Calculated properties

compound & symmetry & system & functional & remark & result \\
\hline
MgCd3I8 & - & sheet & PBE+D4 & doubtful: it includes the strain energy of another functional's geometry & formation energy -0.95 eV/atom \\
ordered NaCl$_{0.2}$Br$_{0.8}$(100) & No. 139 & thickness t = 6.3 Å & PBE & - & computed smallest direct gap 3.322 eV \\
Au$_2$Ca$_2$Pb(100) & No. 127 & thickness t = 7.9 Å & PBEsol & - & surface energy 0.89 J/m2 \\
Pt2GeSi & P4mm & neutral Ge-on-Pt antisite (next to 4 Ge and 2 Si), 32-atom cell & RPBE & - & density of states within about 0.4 eV of the Fermi level 0.309 states/eV per atom \\